elementary step CH₃OH* → CH₂OH* + H* on Br-covered Mo(321) with 6.3 preadsorbed Br atoms per nm², 1.11 nm² cell | harmonic transition-state theory on r2SCAN+rVV10//rev-vdW-DF2 (remark: the same calculation in rev-vdW-DF2 missed its lab check on clean surfaces' barriers; the layer rearranges into a higher form than its reference, and a lower one may exist) | log10 of the forward rate constant in s⁻¹ (200 °C): 2.0 | log10 of the forward rate constant in s⁻¹ (300 °C): 3.9 | log10 of the forward rate constant in s⁻¹ (400 °C): 5.2 | log10 of the backward rate constant in s⁻¹ (300 °C, per site at unit coverages): 3.6
the reaction Ir(MeCp)(chd)* + H* → Ir(chd)* + MeCpH* on Ir(100), MeCpH: 1-methylcyclopentadiene, chd: 1,3-cyclohexadiene | harmonic transition-state theory on r2SCAN+rVV10//rev-vdW-DF2 (remark: the same calculation in rev-vdW-DF2 missed its lab check on barriers; an adsorbate's ring lies on the surface, and has nearly left its metal; the saddle is only one stage's, and another may be higher; the barrier may be far too high, as the path may not begin at the reactant's lowest pose; DFT didn't follow the whole path) | log10 of the forward rate constant in s⁻¹ (200 °C, per site at unit coverages): -0.5 | log10 of the forward rate constant in s⁻¹ (300 °C, per site at unit coverages): 1.9 | log10 of the forward rate constant in s⁻¹ (400 °C, per site at unit coverages): 3.6
IrO₂ (iridium oxide) [No. 136], Ti_{Ir} | optB86b-vdW on r2SCAN geometries (remark: not checked against measurements) | solution energy (against bulk Ti and bulk Ir): -6.44 eV
nitrogen vacancy with added hydrogen near the interface between Si₃N₄ and (001) silicon, 3.7 Å into the amorphous Si3N4 from interface 1 | r²SCAN (remark: one site in one model; not checked against measurements) | passivation reaction energy (negative if exothermic) exchanging atoms with H2 molecules (Fermi level at mid-gap of Si): -0.76 eV
amorphous ternary oxide containing indium and gallium in a mole ratio of 2 to 1, O atom (neighbours In at 2.14 Å (which has 6 O), In at 2.16 Å (5 O), In at 2.17 Å (6 O), In at 2.27 Å (5 O); 2.53 Å from the defect) at an O vacancy holding two H (charge 0; as two H on metals; the missing O was bonded to 1 In and 2 Ga; nearest metals Ga at 2.0 Å, Ga at 2.1 Å, In at 2.4 Å, In at 2.9 Å and Ga at 3.6 Å) | LAK ΔSCF on r2SCAN geometries (remark: not checked against measurements; a learned potential made the glass) | core-level O 1s binding-energy shift (relative to its element's mean in the defect-free film): -0.03 eV
ZrO₂ (polar orthorhombic, No. 29) doped with Ge and Sn on 3.12% and 3.12% of the cation sites respectively, stress-free, one quasi-random Zr30GeSnO64 cell, uniform polarization reversal through the tetragonal structure | r2SCAN+rVV10 (remark: not checked against measurements) | switching barrier: 25.6 meV per formula unit | energy of the reversed state relative to the start, with the dopants left in place: 4.1 meV per formula unit | spontaneous polarization (half the charge switched along c): 47.8 μC/cm²
otherwise H-terminated Si(001)-(2×1), reaction Ga(CH3)2* + H* → GaCH3* + CH4(g) (elimination from an adsorbed fragment; the group's CH3 leaves with the other site's H, and its Ga atom bonds to that site) at neighbouring atoms of two dimers in one row (Si-Ga(CH3)2 and Si-H), 2.36 nm² cell | HSE06-D3(BJ)//r2SCAN+rVV10 (remark: not checked against measurements) | activation barrier: 1.91 eV | reverse barrier (from the adsorbed products): 1.62 eV
aqueous cleavage of the Si-C bond of Si(OH)2-CH2 in the ring Si(OH)2CH2(SiH2CH2) (a cluster model of SiC or SiCO) by OH⁻, 3 further explicit waters, etchant at 1 mol/L, associative path | ωB97M-V/C-PCM//B3LYP-D4 (remark: this method missed its lab check) | Gibbs energy barrier at 25 °C (largest rise from the reactants or any minimum reached first): 42.5 kJ/mol | log10 of the Eyring rate per bond in s⁻¹ (25 °C, 1 mol/L of etchant): 5.3
amorphous ternary oxide containing indium and zinc in a mole ratio of 5 to 1, O atom (bonded to 4 In; 3.31 Å from the defect) at interstitial H (charge +1; as a hydroxyl; nearest metals In at 2.6 Å, In at 2.7 Å, In at 2.8 Å, In at 2.9 Å and In at 3.0 Å) | r²SCAN (remark: not checked against measurements; a learned potential made the glass; without the cell's charged background, about 0.2 eV higher per unit of positive charge; with the core hole its sign may differ) | initial-state O 1s binding-energy shift (relative to its element's mean in the defect-free film): 0.31 eV | initial-state O 1s binding-energy shift (relative to the same atom without the defect): 0.06 eV
hexagonal germanium dioxide, Mg_{Ge}, charge +1, spin 3/2, about C2 symmetry, nucleus: Ge with 4 O at 1.73 to 1.75 Å, 4.03 Å from the atom with the most spin, mean of 2 alike | r2SCAN on HSE06 geometries (remark: a lower, rearranged state exists; the ground state is unsure; the isotropic part lacks core polarization) | isotropic ⁷³Ge hyperfine coupling a: 4.95 MHz | axial ⁷³Ge hyperfine coupling b (A∥ = a + 2b): -0.03 MHz
TaI₅* + H* → TaI₄* + HI* on Al₃Ta(110) (Al termination, precovered with 17.2 H per nm²), 1.4 nm² cell | harmonic transition-state theory on optB88-vdW//rev-vdW-DF2 (remark: the same calculation in rev-vdW-DF2 missed its lab check on clean surfaces' barriers; the surface itself rearranges; it may split as it lands; the barrier may be too high, as the path starts above the reactants' lowest state; the layer rearranges into a higher form than its reference, and a lower one may exist; the search may have missed a lower arrangement of the layer; may include a further rebuilding of the surface; the path's real top is probably higher; only an estimate, as no saddle converged; may be too fast, as any rise to the separated fragments isn't counted) | log10 of the forward rate constant in s⁻¹ (200 °C, per site at unit coverages): -20.9 | log10 of the forward rate constant in s⁻¹ (300 °C, per site at unit coverages): -14.9 | log10 of the forward rate constant in s⁻¹ (400 °C, per site at unit coverages): -10.7
Co (cobalt) [No. 194], in tension along [10-11], other stresses relaxed | PBEsol | volume change (at 1% tensile strain): 0.4 % | volume change (at 2.5% tensile strain): 1.1 % | volume change (at 5% tensile strain): 2.2 % | volume change (at 6.2% tensile strain): 2.8 % | volume change (at 7.5% tensile strain): 3.3 % | volume change (at 8.1% tensile strain): 3.5 %
amorphous oxide with a metal composition of In:Ga:Zn = 1:2:1, Ga atom (bonded to 4 O; 3.06 Å from the defect) at interstitial H (charge -1; as a hydroxyl; nearest metals Zn at 2.5 Å, Ga at 2.5 Å, Ga at 2.6 Å, Zn at 2.9 Å and Ga at 3.1 Å) | r²SCAN (remark: not checked against measurements; a learned potential made the glass; it may ionize in a larger cell; metals trap two of the electrons, and in HSE06 such forms are almost never as stable as charge +1; includes a lasting rearrangement of the glass; without the cell's charged background, about 0.2 eV higher per unit of positive charge; with the core hole its sign may differ) | initial-state Ga 1s binding-energy shift (relative to its element's mean in the defect-free film): -0.47 eV | initial-state Ga 1s binding-energy shift (relative to the same atom without the defect): -0.39 eV
layered hexagonal (held flat) Al0.75Sc0.25N with Zr on 6.25% of the cation sites and compensating vacancies on 2.08% of the cation sites, clamped to the wurtzite phase's (0001) plane at -1% biaxial strain, one quasi-random Al32Sc12Zr3N48 cell | LDA (remark: not checked against measurements) | lattice constant a: 3.228 Å | lattice constant c: 4.476 Å
reaction Rh(CH2CHCHCH2)(Cp)* + O* → Rh(cyclo[CCHCHCHCH])(CH2CHCHCH2)* + OH* on Rh(211) precovered with 7.9 O per nm², 1.78 nm² cell | rev-vdW-DF2 (remark: this method missed its lab check on clean surfaces' barriers; the barrier may be too high, as the path starts above the reactants' lowest state; the surface itself rearranges; the layer rearranges into a higher form than its reference, and a lower one may exist; the clean surface's cell may differ in width; it binds differently on the clean surface) | energy of the transition state less that on the clean surface, both relative to the gas: 3.04 eV
ordered Mg₀.₇₅Cd₀.₂₅Te [No. 215], Na_{Cd}, an ordered alloy | HSE06 | distance from the Na atom to its nearest neighbour, Te (charge +1): 2.84 Å | displacement of the Na atom from the lattice site (charge +1): 0.76 Å | distance from the Na atom to its nearest neighbour, Te (charge 0): 2.94 Å | displacement of the Na atom from the lattice site (charge 0): 0.01 Å